Computed values

Q: What does PBEsol give for monoclinic Li4AgF5 in C2/m (biaxially strained by +1.5% in the (001) plane) (remark: doubtful)?
A: The hole mass (harmonic mean over directions) is 7.569 m_e.

Q: What does WC give for a nanosheet of ordered W0.5Mo0.5Se2 (+3% in-plane biaxial strain) (remark: doubtful)?
A: The hole mass (harmonic mean over directions) is 0.488 m_e.

Q: What does r2SCAN give for triclinic CdVAsO6 in P-1 (remark: doubtful)?
A: The hole mass (harmonic mean over directions) is 1.343 m_e.

Q: What does PBEsol give for trigonal InGa5N6 in P31m (biaxially strained by +2% in the (10-10) plane)?
A: The hole mass (harmonic mean over directions) is 0.316 m_e, the energy relative to the unstrained cell is 10.18 meV/atom and the mean in-plane stress, positive in tension is 6.843 GPa.

Q: What does PBE give for tetragonal ordered Hf0.5Zr0.5O2 in P-4m2 (remark: doubtful)?
A: The hole mass (harmonic mean over directions) is 1.587 m_e.

Q: What does PBE+D3(BJ) give for trigonal Hf3SnS8 in P-3m1 (biaxially strained by +1% in the (0001) plane)?
A: The hole mass (harmonic mean over directions) is 0.706 m_e, the energy relative to the unstrained cell is 2.081 meV/atom and the mean in-plane stress, positive in tension is 1.605 GPa.

Q: What does PBE give for monoclinic LiBi2NbO6 in Pm?
A: The hole mass (harmonic mean over directions) is 2.393 m_e.

Task: estimate the PBEsol result for wurtzite AlN in P63mc.
Answer: hole mass (harmonic mean over directions) 0.657 m_e

Q: What does PBE give for monoclinic ScCu2InO4 in P2/m (remark: doubtful)?
A: The hole mass (harmonic mean over directions) is 3.567 m_e.

Q: What does vdW-DF2 give for beta-GaAlO3 (biaxially strained by -1% in the (001) plane)?
A: The hole mass (harmonic mean over directions) is 3.382 m_e.

Q: What does rev-vdW-DF2 give for monoclinic In5Al2N7 in C2 (biaxially strained by +0.8% in the (001) plane)?
A: The hole mass (harmonic mean over directions) is 0.205 m_e.

Task: estimate the PBEsol result for tetragonal ScTaO4 in I-4m2 (under uniaxial strain of -1.5% in the [100] direction).
Answer: hole mass (harmonic mean over directions) 1.780 m_e, energy relative to the unstrained cell 3.055 meV/atom and uniaxial stress, positive in tension -4.785 GPa

Task: estimate the PBE result for orthorhombic Sc2InN3 in Immm (remark: doubtful).
Answer: hole mass (harmonic mean over directions) 0.586 m_e

Q: What does PBEsol give for rhombohedral ordered In0.2Ga0.6Al0.2P in R3m (+2.25% biaxial strain in (0001), no Poisson relaxation)?
A: The hole mass (harmonic mean over directions) is 0.231 m_e, the energy relative to the unstrained cell is 12.49 meV/atom and the mean in-plane stress, positive in tension is 3.992 GPa.

Task: estimate the PBEsol result for trigonal In3GaAl2N6 in P3m1 (biaxially strained by +2.4% in the (11-20) plane) (remark: doubtful: the gap is so narrow that the bands may be inverted).
Answer: hole mass (harmonic mean over directions) 0.196 m_e

Task: estimate the rev-vdW-DF2 result for Na3BN2 in P21/c (-0.8% biaxial strain in the (100) plane).
Answer: hole mass (harmonic mean over directions) 2.992 m_e